1. ordered W$_{0.5}$Mo$_{0.5}$Se$_{2}$ (P$\bar{6}$m2): r2SCAN+D4 electron DOS mass 2.35 m_0, smallest splitting between the lowest and next conduction bands near the conduction band minimum 0.33 eV, m*$_{e}$ along the lightest axis 0.59 m_0, effective electron mass m$_{n}$* in the direction of largest mass 7.84 m_0, energy of the next band above the CBM at the same k-point, relative to the CBM 0.33 eV, density of states effective mass of holes m$_{dh}$ 1.86 m_0
2. Au3K2RbSb2 (R-3m): HSE06 calculated E$_{g}$ 1.38 eV
3. Mg$_{3}$Sn (I4/mmm), wavelength: 250, thickness: 10: PBE, from the optical spectrum Drude plasma energy ħω_p 6.10 eV
4. MgTiB$_{4}$ (P6/mmm): PBEsol ρ$_{el}$-ph (T = 300 K, lowest-resistivity direction) 6.09 μΩ·cm, ratio of the largest to the smallest principal resistivity 1.18, phonon-limited electrical resistivity at 77 K from the Ziman formula 0.16 μΩ·cm, phonon-limited temperature coefficient of resistivity α (300 K) 0.58 % per K, Drude scattering time τ at room temperature 37.7 fs, ħω_p (PBEsol) 4.38 eV
5. BiScO3 (R3c): r²SCAN high-frequency dielectric constant ε$_{∞}$ (r2SCAN) 5.44
6. PbSc$_{2}$Br$_{8}$ (P2): rev-vdW-DF2 mass density 4.42 g/cc
7. wurtzite cobaltous oxide (P6$_{3}$mc): r2SCAN+U largest local moment 2.46 μ_B, magnetisation μ$_{0M}$ 0.00 T, energy of the lowest non-ferromagnetic order relative to the ferromagnetic state -56 meV per magnetic atom; vs experiment: CoO (Fm-3m): ordered moment 3.8 μB (for Co, bulk)
8. BaPdCd (P6$_{3}$/mmc): PBEsol with the coupling to phonons Sommerfeld constant γ 3.60 mJ/(mol K²)
9. V$_{2}$Pd (P4/nmm): r2SCAN, from the optical spectrum Drude plasma energy ħω_p 3.74 eV
10. NaAlSe$_{2}$ (Fdd2): r2SCAN+rVV10 decomposition energy (negative if stable) -55 meV per atom
11. RhPS (P213): r2SCAN+rVV10 magnetic moment 0.00 μB per atom
12. KP$_{8}$ (P1): r²SCAN atomic volume 27.6 Å³ per atom